First-principles data

RPBE ΔSCF on r²SCAN+rVV10 geometries run on bare Ru(0001), surface Ru atom (bonded to 9 Ru, and to O of the adsorbate; 0.1 Å above the adsorbate-free surface's top heavy atom) beside the adsorbed product of the step MoOCl4 → MoOCl3* + Cl*, coverage 0.99 per nm² (remark: its lab check passed, but had no case like this; the product may have lower forms) finished: Ru 3d5/2 core-level binding energy relative to EF (calibrated against one experimental peak) = 279.93 eV, ruthenium 3d5/2 core-electron binding energy shift (ΔCEBE) from the same level in the substrate = -0.07 eV